First-principles data

| Compound | Symmetry | Functional | Result |
|---|---|---|---|
| CsKTi2Br8 | P-1 | r2SCAN+U+rVV10 | d_NN(Ti–Br) 2.43 Å; d_NN(K–Br) 3.25 Å; d_NN(Cs–Br) 3.74 Å |
| rhombohedral LaMgPdCu | R3m, no. 160 | r2SCAN | elastic constant C11 108 GPa; elastic constant C12 53.0 GPa; elastic constant C13 45.5 GPa; elastic constant C33 89.9 GPa; elastic constant C44 23.4 GPa; elastic constant C14 -3.7 GPa |
| monoclinic ZnFe2Cl8 | C2/m, no. 12 | r2SCAN+U+rVV10 shifted to the HSE06 gap | photon energy hν at the 1 per micron onset of direct absorption 3.56 eV; computed excess of the optical onset over the energy gap 0.15 eV; photon energy hν at the 10 per micron onset of direct absorption 3.67 eV; direct optical absorption coefficient α at λ = 589 nm 0.00 per μm; ideal solar cell efficiency for a 0.5 μm thick absorber with direct absorption only 1.0 % |
| monoclinic BaPd2As2 | P21/m, no. 11 | r2SCAN | Ba 5d projected DOS at the Fermi level (states/eV per Ba atom) 0.40; Pd 4d projected DOS at the Fermi level (states/eV per Pd atom) 0.42; As 4s projected DOS at the Fermi level (states/eV per As atom) 0.044; As 4p projected DOS at the Fermi level (states/eV per As atom) 0.61 |